First-principles data

CuBC4N4 [P-43m] (-1.2% biaxial strain in the (111) plane) was studied in N12, where its energy difference ΔE with respect to the unstrained lattice equals 0.797 meV/atom and its average in-plane stress (tensile positive) equals -0.655 GPa.

InScAl₃N₅ [R3m] (-2.4% uniaxial strain along [0001]) was studied in MACE-MPA-0 (machine-learned potential), where its energy difference ΔE with respect to the unstrained lattice equals 6.129 meV/atom and its uniaxial stress (+ tensile, − compressive) equals -6.429 GPa.

Within r2SCAN+D3(BJ), HfZrS₄ [P3̄m1] (+2.25% biaxial strain in the (0001) plane) is found to have an energy difference ΔE with respect to the unstrained lattice of 11.52 meV/atom and an average in-plane stress (tensile positive) of 3.620 GPa.

Within PBEsol, AlBN2 [P3m1] (+6.75% shear strain between [11-20] and [1-100]) is found to have an energy difference ΔE with respect to the unstrained lattice of 15.14 meV/atom and a shear stress τ of 8.142 GPa.

Pb₂SnSSe₂ [P3̄m1] (+2% biaxial strain in the (10-10) plane) was studied in PET-MAD-S 1.6 (machine-learned potential), where its energy difference ΔE with respect to the unstrained lattice equals 5.287 meV/atom and its average in-plane stress (tensile positive) equals 1.470 GPa.

NbIrSn [F4̄3m] (+1.6% biaxial strain in the (001) plane) was studied in r2SCAN, where its energy difference ΔE with respect to the unstrained lattice equals 8.712 meV/atom and its average in-plane stress (tensile positive) equals 4.479 GPa.

Zn₂HfO₄ [C2/m] (+0.5% biaxial strain in the (010) plane) was studied in r2SCAN, where its energy difference ΔE with respect to the unstrained lattice equals 0.471 meV/atom and its average in-plane stress (tensile positive) equals 1.197 GPa.

Within r2SCAN, β-Ge₃N₄ (+3.6% shear strain between [1-100] and [11-20]) is found to have an energy difference ΔE with respect to the unstrained lattice of 3.899 meV/atom and a shear stress τ of 2.827 GPa.

Within r2SCAN, NiAs-type MgSe (-1.5% biaxial strain in the (0001) plane) is found to have an energy difference ΔE with respect to the unstrained lattice of 4.797 meV/atom and an average in-plane stress (tensile positive) of -2.528 GPa.

Within GFN1-xTB (tight binding), Be3ZnSeTe3 [Pm] (+2% biaxial strain in the (100) plane) is found to have an energy difference ΔE with respect to the unstrained lattice of 9.289 meV/atom and an average in-plane stress (tensile positive) of 3.265 GPa.

ilmenite-type ZnSiO₃ [R3̄] (-2.25% uniaxial strain along [1-100]) was studied in r2SCAN, where its energy difference ΔE with respect to the unstrained lattice equals 5.179 meV/atom and its uniaxial stress (+ tensile, − compressive) equals -8.119 GPa.

Ga₂AlPSb₂ [P3m1] (+1.5% uniaxial strain along [1-100]) was studied in PET-OMat-S (machine-learned potential), where its energy difference ΔE with respect to the unstrained lattice equals 1.494 meV/atom and its uniaxial stress (+ tensile, − compressive) equals 1.165 GPa.